Calculated properties

Ta(110) surface carrying 3.3 adsorbed oxygen atoms per nm², with no termination before adsorption, 0.92 nm² cell
functional: r2SCAN+rVV10
remark: from a provisional projection
back-bond strength as mean ICOHP before modification, Ta–Ta bonds that stay intact at surface Ta bonding to 1 added O: -2.38 eV
mean ICOHP of the intact Ta–Ta back bonds after modification, for surface Ta bonded to 1 added O: -2.15 eV